DFT results

We ran DFT-HSE06 on monoclinic Co(OH)2 (C2/m, monoclinic) and found that its theoretical band gap is 4.3 eV.
When orthorhombic SrMnO2Br (Cmcm, orthorhombic) is calculated with r2SCAN+U, the theoretical band gap is 3.5 eV.
When orthorhombic La2NiP (Cmcm, orthorhombic) is calculated with r2SCAN+rVV10, the theoretical band gap is 0.0 eV.
We ran DFT-HSE06 on orthorhombic LaMgON (Pca21, orthorhombic) and found that its theoretical band gap is 2.5 eV.
When BiHgI (C2/m) is calculated with DFT-HSE06, the theoretical band gap is 0.8 eV.
When orthorhombic SnTeO4 (Pnc2, orthorhombic) is calculated with DFT-HSE06, the theoretical band gap is 2.9 eV.
We ran DFT-HSE06 on rhombohedral RbCeIn2I6 (R3, rhombohedral) and found that its theoretical band gap is 3.0 eV.
When monoclinic Rb2Na2OsO6 (C2/m, monoclinic) is calculated with DFT-HSE06, the theoretical band gap is 2.5 eV.
We ran DFT-HSE06 on tetragonal LiAgNp2O2Te2 (P-4m2, tetragonal) and found that its theoretical band gap is 2.4 eV.
When monoclinic K2NaHgF6 (P21/c, monoclinic) is calculated with DFT-HSE06, the theoretical band gap is 1.4 eV.
We ran DFT-HSE06 on monoclinic ordered SnTe0.25S0.75 (Pm, monoclinic) and found that its theoretical band gap is 0.7 eV.
When rhombohedral CaLaAsSe (R3m, rhombohedral) is calculated with r2SCAN+rVV10, the theoretical band gap is 1.0 eV.
When monoclinic ZnNi4O5 (C2/m, monoclinic) is calculated with DFT-HSE06, the theoretical band gap is 3.9 eV.
When triclinic RbAg3Br6 (P1, triclinic) is calculated with r2SCAN+rVV10, the theoretical band gap is 0.0 eV.
When triclinic La2Mo2O9 (P1, triclinic) is calculated with DFT-HSE06, the theoretical band gap is 4.5 eV.
We ran DFT-HSE06 on K3Bi2(AsO4)3 (C2/c) and found that its theoretical band gap is 5.0 eV.